Calculated properties

a free-standing (111) film of 5 cation layers cut from polar orthorhombic (Pca21) HfO2, polar axis c, with 4 H2O taken up on each face and 1 × (H⁺ taken off on the positive face and H⁺ added on the negative face) per 45 Å² cell by PBEsol on r2SCAN+rVV10 geometries (remark: not checked against measurements) => surface energy (mean of both faces, relative to the crystal and free H2O at 0 K) -0.4 J/m2, energy relative to the bulk monoclinic (P21/c) phase and free H2O at 0 K -56.0 meV per cation, energy of the crystal that it was cut from relative to the bulk monoclinic (P21/c) phase 60.0 meV per cation, energy change from the bare film (per cell, taking up H2O, negative if favorable) -10.294 eV
polar o-phase (Pca21) ZrO₂ (100) film with 6 layers of metal ions and vacuum on both sides, c-axis polarization, 2 HF added to each side of the slab, in-plane cell area 26 Å² by LDA on r2SCAN+rVV10 geometries (remark: not checked against measurements) => surface energy (mean of both faces, relative to the crystal and free HF at 0 K) -1.0 J/m2, energy relative to the bulk monoclinic (P21/c) phase and free HF at 0 K -237.5 meV per cation, energy of the crystal that it was cut from relative to the bulk monoclinic (P21/c) phase 40.1 meV per cation, energy change from the bare film (per HF taken up, negative if favorable) -2.228 eV